First-principles data

When InCa<sub>3</sub>Na<sub>3</sub>P<sub>4</sub> in P6<sub>3</sub>mc, no. 186 (at a temperature of 300 K) is calculated with r²SCAN, the lattice thermal conductivity (a) is 0.95 W/(m K), the lattice thermal conductivity (b) is 0.95 W/(m K) and the lattice thermal conductivity (c) is 1.4 W/(m K).
When InVO<sub>5</sub>P in P-1, no. 2 (at a temperature of 300 K) is calculated with r²SCAN+U, the lattice thermal conductivity is 5.5 W/(m K), the isotopically pure lattice thermal conductivity is 5.5 W/(m K), the lattice thermal conductivity in 100 nm grains is 3.5 W/(m K), the lattice thermal diffusivity is 2.2 mm²/s, the isochoric heat capacity is 2.45 MJ/(m³ K) and the heat capacity weighted anharmonic linewidth percent of frequency is 1.7.